Simulation summary

1. GeO2, H migration by the interstitial mechanism, rutile, charge +1: HSE06 (remark: this method missed its lab check) migration energy along the [0 0 1] direction 0.74 eV
2. Y2O3 (space group Ia-3), P migration by the interstitial mechanism, bixbyite, charge -1: r2SCAN migration barrier in all three dimensions 1.20 eV
3. rhombohedral yttrium oxide fluoride (space group R-3m, #166), Hf_i migration, q = +2, unpaired electrons: 2: HSE06 (remark: If the spin changes on the way, to 0 unpaired electrons, the barrier in r2SCAN could be as low as 3.91 eV) ΔEm for migration in the (0 0 1) plane 4.03 eV
4. 4H-carborundum, In_i migration, q = +1: HSE06 (remark: this method missed its lab check) ΔEm for migration in the (0 0 1) plane 3.33 eV
5. HfO2 (space group Pca21), Nb migration by the vacancy mechanism, polar orthorhombic, on Hf's site, paired with a vacancy of Hf, charge -3: r2SCAN (remark: The r2SCAN search in the smaller supercell gave a path whose top lies 0.3 eV above this path's highest saddle in that same cell) migration energy along [0 0 1] 2.63 eV, highest solute-jump saddle-point energy Esp 2.63 eV, upper bound on the migration barrier in the (0 1 0) plane 2.87 eV, Em (3D, upper bound) 4.51 eV
6. ordered ferroelectric Hf0.5Zr0.5O2, Cu_i migration, q = +2, unpaired electrons: 1: HSE06 (remark: this method missed its lab check) migration energy along the [1 0 0] direction 1.95 eV
7. InP, Be migration by the interstitial mechanism, zinc-blende, charge +2: CCSD(T) embedded in RPA+ migration energy for three-dimensional diffusion 1.03 eV
8. MgO, F migration by the interstitial mechanism, rock-salt, charge -1: RPA+ on HSE06's orbitals (remark: this method missed its lab check) migration energy for three-dimensional diffusion 0.84 eV
9. TiO2 (space group P42/mnm), Co migration by the interstitial mechanism, rutile, charge +3: HSE06 (remark: 1 of the search's elastic bands or relaxations gave no result, which could hide a lower path; The test that the top is a first-order saddle didn't settle; At the highest saddle the closed shell isn't the lowest electronic state; If the spin changes on the way, to 2 unpaired electrons, the barrier in r2SCAN could be as low as 1.09 eV; If the spin changes on the way, to 2 unpaired electrons, the barrier in HSE06 could be as low as 0.88 eV; If the spin changes on the way, to 4 unpaired electrons, the barrier in r2SCAN in the smaller cell could be as low as 1.37 eV) migration energy along [0 0 1] 2.13 eV
10. Si (space group Fd-3m), N migration by the vacancy mechanism, diamond-cubic, on Si's site, paired with a vacancy of Si, charge 0, unpaired electrons: 1: r2SCAN (remark: The program warned of excitonic_instability at the lowest form or on the highest hop, so an electronic state may not be the lowest) migration barrier in all three dimensions 3.08 eV, highest solute-jump saddle-point energy Esp 3.08 eV
11. Ir (space group Fm-3m), Cu migration by the vacancy mechanism, fcc, on Ir's site, paired with a vacancy of Ir: r2SCAN migration barrier in all three dimensions 2.29 eV, highest solute-jump saddle-point energy Esp 0.78 eV, Arrhenius activation energy for diffusion 3.96 eV, monovacancy formation energy 1.58 eV, solute-vacancy binding energy (positive = attractive) -0.08 eV
12. bismuth oxytelluride (Bi2O2Te) (space group I4/mmm, #139), migration of the Bi vacancy, ion charge: 3, path: the easiest: HSE06 on a learned potential's paths activation energy for migration 2.30 eV
13. Ca3Al3NbSi2O14 (space group P321), Ca migration by the vacancy mechanism, charge: 2, path: the easiest: r2SCAN on a learned potential's paths activation energy for migration 1.79 eV
14. corundum aluminum(III) oxide, migration of the In_Al–V_Al pair, q = -3: r2SCAN (remark: this method missed its lab check) migration energy for three-dimensional diffusion 2.62 eV
15. Ba2ZrS4 (space group I4/mmm), Ba migration by the vacancy mechanism, charge: 2, path: the easiest: r2SCAN+rVV10 on a learned potential's paths activation energy for migration 0.93 eV
16. AlN (space group P63mc), O migration by the vacancy mechanism, wurtzite, on N's site, paired with a vacancy of N, charge +2: HSE06 (remark: The guest and the vacancy have formal charges of one sign, so they may repel, and be kept together only by the definition) ΔEm for migration in the (0 0 1) plane 4.61 eV, highest solute-jump saddle-point energy Esp 4.42 eV
17. monoclinic zirconium(IV) oxide, Co_i migration, q = +2, unpaired electrons: 1: RPA+ on HSE06's orbitals (remark: If the spin changes on the way, to 3 unpaired electrons, the barrier in r2SCAN could be as low as 2.90 eV; If the spin changes on the way, to 3 unpaired electrons, the barrier in HSE06 could be as low as 2.59 eV; this method missed its lab check) migration energy along the [1 0 1] direction 3.50 eV
18. LaAlO3, B migration by the interstitial mechanism, rhombohedral, charge +3: CCSD(T) embedded in RPA+ (remark: this method missed its lab check) ΔEm for migration in the (0 0 1) plane 1.69 eV
19. zinc-blende ZnTe, Ar_i migration, q = 0: r2SCAN (remark: this method missed its lab check) migration energy for three-dimensional diffusion 0.95 eV
20. BN (space group F-43m), Ni migration by the interstitial mechanism, zinc-blende, charge +2, unpaired electrons: 2: r2SCAN migration barrier in all three dimensions 1.27 eV
21. hexagonal lanthanum sesquioxide (space group P-3m1, #164), migration of the Zr_La–V_La pair, q = -2: HSE06 ΔEm for migration in the (0 0 1) plane 1.68 eV, highest solute-jump saddle-point energy Esp 1.76 eV
22. GaN, Mg migration by the vacancy mechanism, wurtzite, on Ga's site, paired with a vacancy of Ga, charge -4: RPA+ on HSE06's orbitals (remark: The guest and the vacancy have formal charges of one sign, so they may repel, and be kept together only by the definition; this method missed its lab check) ΔEm for migration in the (0 0 1) plane 2.26 eV
23. Y3ScO6 (space group Ia-3), Y migration by the interstitial mechanism, charge: 3, path: the easiest: r2SCAN on a learned potential's paths activation energy for migration 1.54 eV
24. bixbyite scandium sesquioxide (space group Ia-3, #206), Ag_i migration, q = +1: r2SCAN migration barrier in all three dimensions 1.29 eV
25. zinc-blende gallium monophosphide (space group F-43m, #216), Mn_i migration, q = 0, unpaired electrons: 3: HSE06 migration barrier in all three dimensions 0.56 eV
26. garnet Y3Al5O12, Na_i migration, q = +1: RPA+ on r2SCAN's orbitals (remark: this method missed its lab check) migration energy along the [1 -1 1] direction 0.42 eV
27. zinc-blende gallium monoarsenide (space group F-43m, #216), migration of the Se_As–V_As pair, q = +2: r2SCAN (remark: The guest and the vacancy have formal charges of one sign, so they may repel, and be kept together only by the definition) migration barrier in all three dimensions 2.29 eV, highest solute-jump saddle-point energy Esp 1.86 eV
28. wurtzite zinc monoxide, migration of the S_O–V_O pair, q = 0: RPA+ on HSE06's orbitals (remark: In r2SCAN, at the highest saddle, a mostly filled level lies 0.18 eV above the host's conduction edge, so with that method's gap the defect may not hold this charge there; this method missed its lab check) ΔEm for migration in the (0 0 1) plane 2.94 eV
29. ordered zinc-blende Si0.5Ge0.5, Br_i migration, q = +1: r2SCAN (remark: At the highest saddle the closed shell isn't the lowest electronic state; not checked against measurements) migration energy for three-dimensional diffusion 1.81 eV
30. AlAs, V migration by the interstitial mechanism, zinc-blende, charge 0, unpaired electrons: 5: r2SCAN migration energy for three-dimensional diffusion 1.02 eV
31. CdGa4As4Se (space group R3m), Cd migration by the vacancy mechanism, charge: 2, path: the easiest: HSE06 on a learned potential's paths activation energy for migration 0.84 eV
32. ZnS, Pt migration by the interstitial mechanism, zinc-blende, charge 0: RPA+ on r2SCAN's orbitals (remark: this method missed its lab check) migration energy for three-dimensional diffusion 1.03 eV